Simulation summary

RPBE//r2SCAN+rVV10 predicts that the removal of one surface atom as SiI4(g) on H-terminated Si(110) surface, one H atop each top Si atom, after I substitution of 9.6 H nm⁻² (1.25 nm² surface cell) (remark: not checked against measurements; a rebuilt layer, which a real surface needn't reach; an upper bound) has an energy of removal at the most favourable site found, using surface ligands where any are needed of -0.16 eV.

r2SCAN+rVV10//rev-vdW-DF2 gives the reaction CH3CH2I* → C2H5* + I* on Rh(111) precovered with 1.3 hfac per nm² (1.57 nm² cell, hfac: hexafluoroacetylacetonate) (remark: the same calculation in rev-vdW-DF2 missed its lab check on clean surfaces' barriers; any barrier to entering the layer is left out; the slab's lower magnetic state isn't used; further bonds break past the saddle) an E_a,app (from the gas-phase reactant) of -1.49 eV.

r2SCAN ΔSCF on r2SCAN+rVV10 geometries gives a C atom (bonded to 2 C and N) of intact adsorbed aniline on fluorinated m-HfO2(001) with 7.6 bridging F/nm² (surface coverage 0.95 nm⁻²) (remark: not checked against measurements; one of several forms of this termination; the surface is metastable, as it has a lower form) a C 1s core-level shift relative to C bonded to N and 2 C in gas-phase aniline of 0.04 eV, an initial-state part of the C 1s shift (relative to C bonded to N and 2 C in gaseous aniline) of 1.12 eV and a final-state (screening) part of the C 1s shift (relative to C bonded to N and 2 C in gaseous aniline) of -1.08 eV.

LAK on r2SCAN geometries predicts that a Ga atom (bonded to 4 O; 3.00 Å from the defect) at an O vacancy with one H 2.7 Å away (charge -1; as H on metal; the missing O was bonded to 2 In and 1 Zn; the metals nearest to the vacant site are Zn at 1.7 Å, In at 1.7 Å, In at 2.3 Å, Zn at 3.2 Å and In at 3.3 Å) in InGaZnO4 in a low-density amorphous state at 5.53 g/cm³ (remark: such values missed their lab check; a learned potential made the glass; metals trap two of the electrons, and in HSE06 such forms are almost never as stable as charge +1) has a C_Q(⁷¹Ga) of 21.0 MHz.

harmonic transition-state theory on r2SCAN+rVV10//rev-vdW-DF2 gives the reaction Ti(N(CH3)2)Cl* → Ti(N(CH3)2)* + Cl* on Si/Ti-terminated C54-TiSi2(131) (axes a < b < c) (remark: the same calculation in rev-vdW-DF2 missed its lab check on barriers; the saddle has no imaginary mode on a rigid slab) a log10(k_1/s⁻¹), forward step, T = 200 °C of -2.4, a log10(k_1/s⁻¹), forward step, T = 300 °C of 0.2, a log10(k_1/s⁻¹), forward step, T = 400 °C of 2.1 and a common logarithm of the rate constant of the back reaction in s⁻¹ per site, at 300 °C and unit coverages of 9.9.

binary-encounter-Bethe (BEB) theory on G0W0 levels//ωB97X-D3(BJ) predicts that gaseous NBr2 (name: nitrogen dibromide) (remark: not checked against measurements) has a total electron-impact ionization cross section at 70 eV of 10.1 Å², a total electron-impact ionization cross section at 100 eV of 9.59 Å², a total electron-impact ionization cross section at 200 eV of 7.34 Å², a total electron-impact ionization cross section at 500 eV of 4.18 Å² and a total electron-impact ionization cross section at 1000 eV of 2.50 Å².

HSE06 on r2SCAN geometries predicts that an O atom (bonded to 3 Ga; 2.94 Å from the defect) at an O vacancy (charge +2; the missing O was bonded to 2 Ga; nearest metals Ga at 2.7 Å, Ga at 2.7 Å, Ga at 2.9 Å, Ga at 2.9 Å and Ga at 3.4 Å) in amorphous InGaO_x (In/Ga = 1/5) (remark: such values missed their lab check; a learned potential made the glass; includes a lasting rearrangement of the glass) has a ¹⁷O quadrupolar coupling constant C_Q of 5.85 MHz.

rev-vdW-DF2 gives one Pd atom replacing one Si atom 2.7 Å under the Si-terminated (011) face of IrSi (b < a < c setting) (remark: this method missed its lab check on pure metals; reference state: a whole plane shifted sideways, so it may depend on the slab's size) a ΔE_seg (this site minus the equivalent site at 4.5 Å depth) of 0.14 eV.

r2SCAN ΔSCF predicts that F on O's site next to Hf on Y's site in cubic Y2O3 (Ia-3) (charge 0, on the Y site with 6 O at 2.25 to 2.33 Å, atom: O with 1 Hf at 2.07 Å and 3 Y at 2.33 to 2.40 Å, 2.1 Å from the defect) (remark: such values missed their lab check) has a change in oxygen 1s binding energy from its perfect-crystal value of 0.33 eV, an initial-state O 1s binding-energy shift with respect to the pristine crystal of 0.43 eV and a core-hole screening component of the oxygen 1s XPS chemical shift vs. the defect-free crystal of -0.10 eV.

RPBE//rev-vdW-DF2 gives chd adsorbed on Mo(110) precovered with 1.7 PhEt per nm² (1.75 nm² cell, PhEt: ethylbenzene, chd: 1,3-cyclohexadiene) (remark: the same calculation in rev-vdW-DF2 missed its lab check on clean surfaces; the search may have missed a lower arrangement of the layer; the clean surface's cell may differ in width) an adsorption energy penalty vs. the clean surface (positive = weaker binding) of 0.76 eV.

LAK on r2SCAN geometries gives heavily iodine-doped SnO2 (P42/mnm) with 1.04% oxygen-site substitution (5.7×10²⁰ cm⁻³) (neutral dopants repeated periodically, r2SCAN lattice constants of the undoped host, site symmetry m (C_s), SOC neglected) (remark: not checked against measurements; another form is close in energy, and other methods may prefer it) a calculated I p gap-level centroid, E − E_VBM of 0.21 eV, a calculated lower edge of the I p gap level relative to the VBM of 0.19 eV, a calculated maximum energy of the I p level in the gap above the VBM of 0.24 eV, an I p gap-state occupancy of 100 % and an I character of the I p-like in-gap state of 34 %.

LAK on r2SCAN geometries predicts that a Ga atom (with a share of the trapped electrons; neighbours O at 1.87, 1.88 and 1.89 Å; nearest metal In at 2.76 Å; 1.61 Å from the defect) at an O vacancy with one H 2.5 Å away (charge -1; as H on metal; the missing O was bonded to 2 In and 1 Ga; the metals nearest to the vacant site are In at 1.4 Å, Ga at 1.6 Å, In at 2.2 Å, In at 3.2 Å and In at 3.5 Å) in amorphous indium gallium zinc oxide with an atomic ratio of In:Ga:Zn = 10:1:1 (remark: such values missed their lab check; a learned potential made the glass; metals trap two of the electrons, and in HSE06 such forms are almost never as stable as charge +1) has a C_Q(⁷¹Ga) of -13.3 MHz and an asymmetry parameter η of the electric field gradient tensor of 0.45.

HSE06 (relaxed in HSE06) gives H_i defect in amorphous In-Ti oxide, cation ratio In:Ti = 5:1 (structure 2, 155 atoms per cell) (remark: a learned potential made the glass; the activation energy is too high, to judge by measurements on In-Ga-Zn oxides) a long-range migration barrier from the lowest-energy site, charge state +1 of 1.59 eV.

PBE0-D3(BJ) on r2SCAN+rVV10 geometries gives one N2 molecule in amorphous GeS2 (at one cell's lowest site, centred 3.32 Å from the nearest atom of the undisturbed glass, closest contact N to S 3.13 Å) (remark: not checked against measurements; a learned potential made the glass) an E_sol (vs. free gas, < 0 if bound) of -0.22 eV.

r2SCAN meta-GGA predicts that a Ga atom (bonded to 4 O; 3.38 Å from the defect) at an O vacancy (charge 0; the missing O was bonded to 3 Ga; nearest metals Ga at 1.5 Å, Ga at 1.6 Å, Ga at 2.1 Å, Ga at 3.2 Å and Ga at 3.4 Å) in non-crystalline Ga2O3 (remark: such values missed their lab check; a learned potential made the glass) has a C_Q(⁷¹Ga) of 19.8 MHz and an asymmetry parameter η of the electric field gradient tensor of 0.39.

r2SCAN+rVV10 predicts that W(110), with half a layer of O in threefold hollows (2×1), after adsorbing 3.5 Cl per nm² (1.13 nm² cell) (remark: from a provisional projection) has an average ICOHP per intact back bond to O or W prior to modification, for surface W subsequently coordinated by 1 added Cl of -2.70 eV and an ICOHP averaged over the intact back bonds from surface W carrying 1 added Cl to its O and W neighbors, after modification of -2.61 eV.

HISS predicts that interstitial C near the SiO2 interfaces with the +c and −c polar faces of 4H-SiC (interface model 3) (d = 0.6 Å into a-SiO2 from interface 2, 4H-SiC C face (000-1) against SiO2, charge +2 bonded to 1 C + 1 O, charge -2 bonded to 1 C + 1 H + 1 O + 1 Si) (remark: one site in one model; one charge is only metastable; includes a wider rearrangement of the stack; a charge may be bound only by the small cell; the same calculation in HSE06 missed its lab check) has a 0/-1 CTL referenced to the 4H-SiC VBM of 4.16 eV.

r2SCAN meta-GGA predicts that a Ga atom (bonded to 4 O; 3.70 Å from the defect) at an O vacancy holding one H (charge -1; as H on metal; the missing O was bonded to 3 Ga; nearest metals Ga at 1.5 Å, Ga at 1.7 Å, Ga at 2.1 Å, Zn at 3.6 Å and Ga at 3.6 Å) in amorphous Ga-Zn oxide (Ga:Zn = 2:1) (remark: such values missed their lab check; a learned potential made the glass; metals trap two of the electrons) has a C_Q(⁷¹Ga) of -22.7 MHz and an asymmetry parameter η of the electric field gradient tensor of 0.51.

optB86b-vdW on r2SCAN geometries predicts that a Fe-for-Rh substitution in RhSi (rhodium silicide) (Pnma) has a local magnetic moment on Fe of 1.25 μB.

TASK predicts that an O vacancy with added N near the interface of amorphous HfO2 on amorphous SiO2 (0.8 Å into the amorphous SiO2 from interface 1) (remark: one site in one model; the same calculation in HSE06 missed its lab check) has a (+1/0) charge transition level above the VBM of amorphous HfO2 of 0.16 eV and a (0/-1) charge transition level above the VBM of amorphous HfO2 of 0.99 eV.

r2SCAN+rVV10 predicts that the band of the bend of OH bonded to La and Si (the highest in wavenumber of 3 such; one mode per cell) at the reacting site before the step La-O-H* + Hf(NMe2)4 → La-O-Hf(NMe2)3* + HNMe2 (earlier: LaCp3 binds at O-H and loses Cp as CpH, then H2O replaces the grafted group's Cp with OH, releasing CpH (twice)) on (101) surface of α-cristobalite SiO2 with 4.9 Q³ silanols/nm² (cell area 1.6 nm²) (remark: not checked against measurements; other bonds also changed, which the equation doesn't show) has an absolute IR intensity A per cell (E-field perpendicular to the surface) of 45 km/mol.

harmonic transition-state theory on rev-vdW-DF2 predicts that the cleavage of HCOOH* into COOH* and H* on the (10-15) face of ruthenium predosed with 1.2 chd per square nanometre (1.69 nm² cell, chd: 1,3-cyclohexadiene) (remark: this method missed its lab check on clean surfaces' barriers; the saddle is mainly another motion than the bond's breaking) has a log10(k_1/s⁻¹), forward step, T = 200 °C of 11.8, a log10(k_1/s⁻¹), forward step, T = 300 °C of 12.0, a log10(k_1/s⁻¹), forward step, T = 400 °C of 12.2 and a common logarithm of the rate constant of the back reaction in s⁻¹ per site, at 300 °C and unit coverages of 5.3.

PBEsol on HSE06 geometries gives a N vacancy defect neighboring a Zn-for-Al substitution in AlN (aluminum nitride) (charge -1, spin 1/2, about Cs symmetry, nucleus: Al with 3 N at 1.88 to 1.91 Å, with the most spin) (remark: the sign means little, as η is near 1) a ²⁷Al nuclear quadrupole coupling constant (NQCC) of 6.19 MHz.

rev-vdW-DF2 gives the splitting of Al(CH2CHCH2)(C2H5)* into Al(CH2CHCH2)* and C2H5* on the Ni2Al3(10-11) surface with aluminum as the outermost layer (remark: this method missed its lab check; the saddle has no imaginary mode on a rigid slab; the barrier may be too low, as DFT didn't follow the whole path) an activation energy from the adsorbed reactant of 0.86 eV.

HSE06 on r2SCAN geometries gives an O atom (bonded to 1 In and 2 Ga; 2.68 Å from the defect) at an O vacancy holding one H (charge -1; as H on metal; the missing O was bonded to 3 In and 1 Ga; nearest metals Ga at 1.5 Å, In at 2.4 Å, In at 2.4 Å, In at 2.5 Å and Ga at 3.6 Å) in amorphous InGaO_x (In/Ga = 1/1) (remark: such values missed their lab check; a learned potential made the glass; it may ionize in a larger cell; metals trap two of the electrons, and in HSE06 such forms are almost never as stable as charge +1) a ¹⁷O quadrupolar coupling constant C_Q of 4.95 MHz.

HSE06 hybrid DFT predicts that H at an interstitial site neighboring antisite B on the N sublattice in hexagonal boron nitride (at the measured lattice, charge 0, spin 1/2, about Cs symmetry, nucleus: B with 3 N at 1.44 to 1.45 Å, 3.96 Å from the atom with the most spin, mean of 2 alike) (remark: in a test radical the isotropic part was over 25% off the all-electron value) has a smallest-magnitude ¹¹B A-tensor principal component of 7.15 MHz, a middle ¹¹B hyperfine tensor eigenvalue (ordered by magnitude) of 7.59 MHz, a ¹¹B principal hyperfine component A_zz (largest in magnitude) of 11.5 MHz and a core spin-polarisation contribution to the ¹¹B Fermi contact term of -0.81 MHz.

RPBE predicts that diffusion of the pair of substitutional Al and a vacancy on Ta sites along the (11-22) twin boundary in WC-type TaN (remark: not checked against measurements) has an activation energy for migration along [1-100] of 2.51 eV and an activation energy for migration along [11-2-3] of 2.51 eV.

r2SCAN+rVV10 predicts that a single layer of SnS-type PbS (optimized after seeding polar displacements) (remark: not checked against measurements; it has no polar well) has a closest Pb–S contact around 5-coordinate Pb of 2.66 Å and a longest Pb–S bond length (5-fold coordinated Pb) of 2.98 Å.

HSE06-D3(BJ)//r2SCAN+rVV10 predicts that the etch step (*N)2(*NH)SiH + HF(g) → (*N)2(*NH)SiF + H2(g) (HF replacing H) on β-Si3N4(0001) with 6.0 Si-H and 6.0 NH per nm² (1.50 nm² cell) (remark: r2SCAN+rVV10 missed its lab check on barriers) has an intrinsic activation barrier (referenced to the adsorbed reactants) of 1.69 eV, an E(TS) − E(separated reactants) of 1.23 eV and a reverse barrier height measured from the adsorbed product state of 2.74 eV.

r2SCAN-D4/SMD//B3LYP-D4 predicts that the aqueous cleavage of the Si-O bond of SiF2-O in the ring SiF2O(SiH2O)3 (a cluster model of SiO2) by H3PO4 (extra explicit waters: 3, etchant: 1 M, mechanism: associative, path: alternative to the lowest found) (remark: this method missed its lab check) has an overall free-energy barrier ΔG‡ (25 °C, largest climb from the reactants or any earlier minimum) of 50.2 kJ mol⁻¹.

rev-vdW-DF2 gives Ni(CO)4* dissociation to Ni(CO)3* and CO* on Al–Ni-terminated NiAl(110) with an adlayer of 12.8 Al atoms nm⁻² (surface cell area 0.94 nm²) (remark: this method missed its lab check on clean surfaces' barriers; the saddle has no imaginary mode on a rigid slab; the surface itself rearranges; the clean surface was searched harder than the layer; the clean surface's value is doubtful) a transition-state destabilization relative to the clean surface, both energies referenced to the gas (positive = less stable) of 1.48 eV.

rev-vdW-DF2 + harmonic transition-state theory gives S diffusing outward at the Ti(0001) surface (1.9 sulfur atoms per square nanometer, reaching the best surface site from the best buried site no deeper than 2.15 Å) (remark: not checked against measurements; magnetic, but relaxed without spin; a whole plane shifted sideways, so it may depend on the slab's size; rough, as the saddle is mainly a motion of other atoms) a log₁₀(k/s⁻¹) at 200 °C of 10.4, a log₁₀(k/s⁻¹) at 300 °C of 10.8 and a log₁₀(k/s⁻¹) at 400 °C of 11.2.